DFT results

Ag$_{3}$GeF$_{6}$ [Pnnm, #58] by r²SCAN (remark: metallic, and in good metals electrons carry most of the heat) -> bulk over shear modulus 5.17, longitudinal sound speed 3.44 km/s, transverse sound speed 1.35 km/s, mean sound speed 1.53 km/s, Debye temperature 190 K, minimum lattice thermal conductivity 0.60 W/(m K)